Hf(cyclo[CCHCHCHCH])(CH3)2Cp adsorbed on Si-terminated HfSi(210) (axes b < c < a) | rev-vdW-DF2 (remark: an adsorbate's ring lies on the surface, and has nearly left its metal) | d(Hf_ads–Si_surf), shortest: 2.79 Å | shortest Hf(adsorbate)–Hf(surface) bond length: 3.47 Å | d(C_ads–Hf_surf), shortest: 2.36 Å | d(H_ads–Hf_surf), shortest: 2.21 Å | d(C_ads–Si_surf), shortest: 1.98 Å | longest Hf-C bond length in the adsorbate: 2.56 Å